Computed values

HSE06 (relaxed in HSE06) gives fluorine incorporated in place of oxygen in an amorphous oxide of In, Ga and Zn in the atomic ratio 1:2:1 (3-fold O site, pre-defect distances 1.84/1.87 Å to Ga and 2.33 Å to Zn) (remark: a learned potential made the glass; not checked against measurements; one site in one model) a V_O filling energy per ½F2 (charge 0 vacant, +1 occupied, ε_F at the CBM, negative if energy is released) of -4.48 eV and a V_O filling energy per ½F2 (charge +2 vacant, +1 occupied, ε_F at the CBM, negative if energy is released) of -4.67 eV.